Computed values

r2SCAN with HSE06 band edges predicts that a H self-interstitial in MgSr2H6 in P-3m1, trigonal has an ε(-1/+1) − Ev of 2.46 eV and an Ec − ε(-1/+1) of 1.27 eV.